crystal  symmetry  system  functional  remark  result
NaAg4F7  P1, #1  -  DFT (r2SCAN)  -  formation energy -1.55 eV per atom
NiRuF5  C2/c, #15  99Ru Mössbauer spectrum  DFT (r2SCAN)  -  isomer shift against Ru metal (Ru) -0.79 mm/s; quadrupole coupling (Ru) -0.97 mm/s; field gradient Vzz (Ru) -12.6 ×10²¹ V/m²; field gradient's asymmetry (Ru) 0.39
Li3Pd4Ga2  P-3m1, #164  -  DFT (r2SCAN)  -  field gradient Vzz (Ga) 2.75 ×10²¹ V/m²; field gradient's asymmetry (Ga) 0.00; quadrupole coupling size (Ga) 11.4 MHz; highest NQR line (Ga) 5.68 MHz
CsLuCr2O8  P-3m1, #164  -  r2SCAN shifted to the HSE06 gap  -  onset of direct absorption at 1 per μm 4.07 eV; calculated onset above band gap 0.10 eV; onset of direct absorption at 10 per μm 4.18 eV; direct absorption at 589 nm 0.00 per μm; efficiency of an ideal solar cell 0.5 μm thick by direct absorption 0.0 %
LiBaNpN3  Cmcm  -  DFT (r2SCAN)  -  electron mass (along c) 1.8 m_e; electron mass (along a) 3.1 m_e
C7H3N2O6Rb  C2/c  -  r2SCAN+rVV10  -  nearest neighbours (C–H) 1.08 Å; nearest neighbours (O–N) 1.22 Å; nearest neighbours (C–O) 1.25 Å; nearest neighbours (C–C) 1.39 Å; nearest neighbours (Rb–O) 2.77 Å
EuCr2(P2O7)2  P-1, #2  -  r2SCAN+U  -  nearest neighbours (P–O) 1.49 Å; nearest neighbours (Cr–O) 1.95 Å; nearest neighbours (Eu–O) 2.47 Å
Ba2Nd2Fe4O11  Cmmm, #65  -  hybrid DFT (HSE06)  4f levels left out  calculated least direct gap 3.64 eV